Task: estimate the r²SCAN+SOC result for Co<sub>3</sub>Ni<sub>12</sub>Pt in No. 123.
Answer: orbital moments (spins along c, Pt) 0.105 μB and orbital moments (spins along a, Pt) 0.107 μB

Task: estimate the r²SCAN+SOC result for Fe<sub>3</sub>Rh<sub>4</sub>In in No. 123.
Answer: orbital moments (spins along c, Rh) 0.053 μB and orbital moments (spins along a, Rh) 0.051 μB

Task: estimate the r²SCAN+SOC result for YCo<sub>4</sub>P<sub>2</sub> in No. 136.
Answer: orbital moments (spins along c, Y) -0.013 μB and orbital moments (spins along a, Y) -0.009 μB

Q: What does r²SCAN+SOC give for CoFe<sub>2</sub>Se<sub>4</sub> in No. 8?
A: The orbital moments (spins along [−0.43 0 1], Co) is 0.063 μB.

Task: estimate the r²SCAN+SOC result for FeNi5Al2 in Pbam.
Answer: orbital moments (spins along b, Fe) 0.054 μB and orbital moments (spins along c, Fe) 0.045 μB

Q: What does r²SCAN+SOC give for MnRh<sub>2</sub> in No. 62?
A: The orbital moments (spins along a, Mn) is 0.026 μB and the orbital moments (spins along c, Mn) is 0.021 μB.

Task: estimate the r²SCAN+SOC result for Hf<sub>4</sub>VN<sub>4</sub> in No. 87.
Answer: orbital moments (spins along c, Hf) -0.024 μB, orbital moments (spins along a, Hf) -0.011 μB and orbital moments (spins along a, V) 0.015 μB

Q: What does r²SCAN+SOC give for V<sub>2</sub>MoTe<sub>6</sub> in No. 12?
A: The orbital moments (spins along b, V) is 0.009 μB and the orbital moments (spins along [0.73 0 1], V) is -0.006 μB.

Task: estimate the r²SCAN+SOC result for CoPt in I41/amd.
Answer: orbital moments (spins along c, Co) 0.057 μB, orbital moments (spins along c, Pt) 0.088 μB, orbital moments (spins along [110], Co) 0.084 μB and orbital moments (spins along [110], Pt) 0.097 μB

Task: estimate the r²SCAN+SOC result for TlPbVBr<sub>6</sub> in No. 149.
Answer: orbital moments (spins along c, V) 0.002 μB, orbital moments (spins along c, Br) 0.002 μB and orbital moments (spins along [1 −1 0], Br) 0.002 μB

Task: estimate the r²SCAN+SOC result for Ta2Co2RuIrZn2 in P-4m2.
Answer: orbital moments (spins along c, Ta) 0.013 μB, orbital moments (spins along c, Ir) 0.036 μB, orbital moments (spins along a, Ru) 0.011 μB and orbital moments (spins along a, Ir) 0.015 μB

Task: estimate the r²SCAN+SOC result for MnCoRuGa in No. 216.
Answer: orbital moments (spins along [1 −1 1], Mn) 0.022 μB, orbital moments (spins along [1 −1 1], Ga) -0.002 μB, orbital moments (spins along [110], Mn) 0.023 μB and orbital moments (spins along [110], Ga) -0.001 μB